Q: What does r2SCAN shifted to the HSE06 gap give for Mo$_{6}$ZrS$_{8}$ in R$\bar{3}$, rhombohedral?
A: The ordinary refractive index at 589 nm is 4.32 and the refractive index along the c axis at 589 nm is 3.90.

Task: estimate the r2SCAN+rVV10 result for ordered SrSe$_{0.5}$S$_{0.5}$ in P4/nmm, tetragonal.
Answer: CBM effective mass 0.41 m_0

Task: estimate the HSE06 hybrid DFT result for C$_{6}$H$_{8}$Na$_{2}$O$_{11}$S$_{2}$ in P$\bar{1}$, triclinic.
Answer: calculated E$_{g}$^dir 4.46 eV and calculated band gap with SOC 4.31 eV

Q: What does r2SCAN+rVV10 give for AgC$_{2}$N$_{3}$ (silver dicyanamide) in P3$_{1}$21, trigonal?
A: The avg. Bader vol. (Ag) is 20.0 Å^3, the avg. Bader vol. (C) is 6.2 Å^3 and the avg. Bader vol. (N) is 15.9 Å^3.

Task: estimate the HSE06 hybrid DFT result for C$_{17}$H$_{17}$ClN$_{2}$O in P$\bar{1}$, triclinic.
Answer: calculated band-gap energy 3.66 eV

Task: estimate the r2SCAN meta-GGA result for Zn$_{5}$Cu$_{5}$Hf$_{2}$ in Pmmm, orthorhombic.
Answer: bare conduction-electron plasma energy E$_{p}$ 4.32 eV, minimum unscreened plasma energy over polarizations 3.55 eV, position of the lowest plasmon resonance 13.08 eV, plasmonic figure of merit −ε′/ε″ at 633 nm 0.58, solar-weighted absorptance of an optically thick sample 36 % and visible light transmittance of a 10 nm film 32 %

Q: What does r2SCAN meta-GGA give for Zn$_{2}$Ag$_{5}$Ca$_{2}$ in P4/mmm, tetragonal?
A: The ε$_{2}$^inter(3 eV) is 2.9 and the ε$_{2}$^inter(5 eV) is 4.1.

Task: estimate the r2SCAN meta-GGA result for W$_{5}$Nb$_{2}$ in R$\bar{3}$m, rhombohedral.
Answer: mean net atomic charge of Nb from Bader analysis 0.77 e and mean net atomic charge of W from Bader analysis -0.31 e

Q: What does r2SCAN+U give for Ce$_{2}$Te$_{4}$O$_{11}$ in C2/c, monoclinic?
A: The ratio of bulk to shear moduli (K/G) is 1.54, the longitudinal wave velocity is 3.96 km/s, the sound velocity v$_{T}$ (shear mode) is 2.34 km/s, the Debye-averaged speed of sound is 2.59 km/s, the Debye temperature T$_{D}$ is 307 K and the κ$_{min}$ is 0.76 W/m-K.

Task: estimate the r2SCAN meta-GGA result for Pd$_{8}$Y in I4/mmm, tetragonal.
Answer: mean net atomic charge of Y from Bader analysis 1.74 e and mean net atomic charge of Pd from Bader analysis -0.22 e

Q: What does r2SCAN+rVV10 give for TlCs$_{3}$Br$_{4}$ in P2/c, monoclinic?
A: The avg. Bader vol. (Cs) is 40.4 Å^3, the avg. Bader vol. (Tl) is 35.6 Å^3 and the avg. Bader vol. (Br) is 46.2 Å^3.

Q: What does r2SCAN meta-GGA give for Rh$_{2}$YCa in Fm$\bar{3}$m, cubic?
A: The DOS at the Fermi level is 0.35 per eV per atom.